Calculated properties

Q: What does r2SCAN shifted to the HSE06 gap give for MgZnGeO₄ in #91?
A: The E_onset (direct absorption, α = 1/μm) is 4.89 eV, the calculated E_onset − Eg is 0.73 eV, the E_onset (direct absorption, α = 10/μm) is 5.38 eV, the α_direct at λ = 589 nm is 0.00 per μm and the ideal solar cell efficiency η (thickness L = 0.5 μm, direct absorption) is 0.0 %.

Task: estimate the r2SCAN+rVV10 result for PBr₅ (phosphorus pentabromide) in #57.
Answer: K/G 2.49, longitudinal sound velocity 2.10 km/s, speed of sound (transverse waves) 1.08 km/s, Debye sound velocity vD 1.21 km/s, θD 112 K and minimum lattice thermal conductivity 0.23 W/(m·K)

Q: What does r2SCAN+rVV10 give for Rb2Cu2NpTe4 in C2/m?
A: The E(VB) − E(VB−1) in the spin channel of the valence-band maximum is 0.27 eV.

Q: What does r2SCAN+rVV10 give for C₁₀H₁₀O₅Pb in #2?
A: The ⟨V_Bader⟩(Pb) is 21.7 Å^3, the ⟨V_Bader⟩(H) is 5.5 Å^3, the ⟨V_Bader⟩(C) is 8.9 Å^3 and the ⟨V_Bader⟩(O) is 16.0 Å^3.

Task: estimate the r2SCAN+U shifted to the HSE06 gap result for Sr3Ti5O12 in C2/c.
Answer: refractive index in the long-wavelength limit 2.02, optical dielectric constant 4.07, index of refraction n for 589 nm light 2.11, E_onset (direct absorption, α = 1/μm) 2.51 eV, calculated E_onset − Eg 0.13 eV and E_onset (direct absorption, α = 10/μm) 5.64 eV

Q: What does r2SCAN give for La₂CuAg in #26?
A: The Bader partial charge averaged over La sites is 1.18 e, the Bader partial charge averaged over Cu sites is -1.13 e and the Bader partial charge averaged over Ag sites is -1.23 e.

Task: estimate the r2SCAN+U result for Sr₆CoRu₂O₁₂ in #12.
Answer: shortest Ru–O bond length 1.88 Å, shortest Co–O bond length 2.03 Å and shortest Sr–O bond length 2.40 Å

Q: What does r2SCAN give for Mg₃GaSn₂ in #15?
A: The shortest Mg–Ga bond length is 2.92 Å and the shortest Mg–Sn bond length is 3.00 Å.

Q: What does r2SCAN give for NaYbS₂ in #166?
A: The shear modulus is 31.3 GPa, the modulus of elasticity in tension is 77.3 GPa, the Poisson coefficient is 0.23, the calculated density is 4.91 g/cm3, the modulus of hydrostatic compression is 47.2 GPa and the universal elastic anisotropy index is 0.45.

Task: estimate the r2SCAN result for La₂PdSn₂ in #12.
Answer: EFG tensor eigenvalue Vzz for Pd 13.9 ×10²¹ V/m², η of the EFG at Pd 0.08, abs(CQ) for Pd 222 MHz and highest-frequency Pd NQR line 66.5 MHz

Task: estimate the r2SCAN result for ordered Hf₀.₅Ti₁.₅As in #107.
Answer: density of states at the Fermi energy 0.50 per eV per atom

Q: What does r2SCAN shifted to the HSE06 gap give for BaSb(PO₄)₂ in #147?
A: The refractive index in the long-wavelength limit is 1.84, the optical dielectric constant is 3.38, the index of refraction n for 589 nm light is 1.85, the Δn (long-wavelength limit) is 0.089, the birefringence at 589 nm is 0.063 and the E_onset (direct absorption, α = 1/μm) is 1.42 eV.

Task: estimate the r2SCAN result for Sc₂PaMoO₈ in #65.
Answer: electron effective mass m* 8.30 mₑ

Task: estimate the r2SCAN result for ZrMn4Ge6 in Fmm2.
Answer: density of states at the Fermi energy 0.56 per eV per atom

Task: estimate the r2SCAN result for Ag4CuTe3Se8 in C2/m.
Answer: ⟨V_Bader⟩(Ag) 20.1 Å^3, ⟨V_Bader⟩(Cu) 13.6 Å^3, ⟨V_Bader⟩(Te) 25.5 Å^3 and ⟨V_Bader⟩(Se) 25.2 Å^3

Q: What does r2SCAN give for Ca₂Mg₂In₂N in #141?
A: The density of states at the Fermi energy is 0.21 per eV per atom.